Calculated properties

formula; theory; remark; result
BP(110) with an Ir(110) overlayer; r²SCAN+rVV10; this method failed a lab check: work of separation; work of separation 4.07 J/m2
P-6m2 TaN(10-10) on Pm-3m TiIr3(100); r²SCAN+rVV10; -; "work of separation 3.52 J/m2; shortest film–substrate distance 2.01 Å; contact potential 0.485 eV"
Fm-3m Ag(100) on Cmcm HfGe2(010), fit 3; r²SCAN+rVV10; -; "work of separation 2.13 J/m2; shortest film–substrate distance 2.76 Å; contact potential 0.502 eV"
P4/mbm Mo3B2(201) on Fm-3m NiO(100); r²SCAN+rVV10 with HSE06 band edges; this method failed a lab check: a barrier's change between two metals on one substrate; "Schottky barrier to the conduction band 2.34 eV; Schottky barrier to the valence band 2.29 eV"
RhSi/SiGe(110); r²SCAN with HSE06 band edges; -; "Schottky barrier to the conduction band 0.813 eV; Schottky barrier to the valence band 0.221 eV"
interface of InGaAs (In fraction 0.3125) with InGaAs (In fraction 0.125) on a (001) In0.125Al0.875As substrate; HSE06 + SOC; -; "conduction-band offset (In0.125Ga0.875As minus In0.3125Ga0.6875As) 0.127 eV; valence-band offset (In0.3125Ga0.6875As minus In0.125Ga0.875As) 0.0565 eV; calculated E_g(In0.3125Ga0.6875As) 0.839 eV; calculated E_g(In0.125Ga0.875As) 1.02 eV"
BaSnO3(110) with a Cu3NbSe4(110) overlayer, fit 2; r²SCAN+rVV10; -; "work of separation 1.14 J/m2; shortest film–substrate distance 1.93 Å; interface dipole barrier 0.274 eV"
cubic TaN(100) with an ErAs(100) overlayer, fit 2; r²SCAN+rVV10; -; "work of separation 1.40 J/m2; shortest film–substrate distance 2.40 Å; contact potential 0.999 eV"